{"formula": "BaC2", "sg": "C2/c", "case": "(111) surface", "xc": "r²SCAN", "surface energy [J m⁻²]": 0.35}
{"formula": "YRh4Ge2 (010)", "sg": "Pnma", "xc": "r²SCAN", "surface energy [J m⁻²]": 1.64}